DFT results

RbK₂Bi in P6̄m2, no. 187, Ba_K defect (next to 3 Bi and 6 K), 1 out of 12; BLYP (remark: doubtful: it includes the strain energy of another functional's geometry); substitution energy -0.23 eV
Hg2Zn2SeTe3 in P3m1, (11-20) surface, 10.9 Å film; DFT-PBEsol; electron affinity 4.28 eV
LuO2 in C2/m, (010) surface, 5.3 Å film; DFT (r2SCAN); calculated direct band gap 2.615 eV
LaPtAs in P6̄m2, no. 187, Ba_La defect, 1 out of 12; DFT-PBEsol; density of electronic states g(E) within roughly 0.4 eV on either side of the Fermi level 0.392 states/eV per atom
CdSe in R3m, no. 160, Liᵢ⁰ defect, 24-atom simulation cell; DFT-PBEsol; calculated largest Eg near the Fermi energy 0.462 eV; calculated energy gap between occupied and unoccupied states 0.000 eV [measured: undoped CdSe (phase not stated): band gap = 1.74 eV (bulk, direct)]
Fe₆Co in R3̄m, no. 166, (0001)-oriented surface, 5.7 Å thin film; PBEsol+SOC; net spin moment 2.50 μ_B/atom
TiRh2Si in I4/mmm, (100) surface, 5.9 Å film; DFT (r2SCAN); mean nearest-neighbour distance 2.498 Å; z_max − z_min of the slab's atomic positions 4.191 Å; minimum nearest-neighbour distance 2.456 Å
Y₅Ir₄Ni in P4/mmm, no. 123, (1 1 0)-oriented surface, 4.7 Å thin film; HISS; WF 3.23 eV